First-principles data

Formula, Symmetry, System, Theory, Result
TaAgAl, P2/m, -, DFT (r2SCAN), volume per atom 16.8 Å³ per atom
Mg6Zn4In3Te14, P-3m1, -, rev-vdW-DF2, ΔE_f -0.54 eV/atom
(131) Fe3AlSi5 surface, Cmm2, no spin, DFT (r2SCAN), surface energy per unit area 1.87 J m-2
Na4P2Se6, C2/m, -, "the study of doping limits (r2SCAN+rVV10, against HSE06's band edges)", p-type dopability limit above the valence band edge 0.73 eV
Rh2HfSn, I4/mmm, -, DFT (r2SCAN), ΔE_f -0.84 eV/atom
Hf5Pt2Cu3In3Sn2, R3m, -, hybrid DFT (HSE06), calculated band-gap energy 0.14 eV
(01-12) InPO4 surface, P3121, -, DFT (r2SCAN), surface energy per unit area 0.60 J m-2
Co2IrPd6, P-3m1, -, DFT (r2SCAN), volume per atom 14.1 Å³ per atom